Q: What does r2SCAN shifted to the HSE06 gap give for Al2CrS4 (I-4, no. 82)?
A: The long-wavelength limit of the optical refractive index n∞ is 2.15, the high-frequency dielectric constant ε∞ is 4.61, the real part of the complex refractive index at 589 nm is 2.25, the long-wavelength refractive-index anisotropy is 0.058, the Δn at 589 nm is 0.052 and the photon energy hν at the 1 per micron onset of direct absorption is 2.55 eV.

Task: estimate the r2SCAN+U result for AcCoRhO6 (P312).
Answer: effective mass of conduction electrons within the a–b plane 3.4 m₀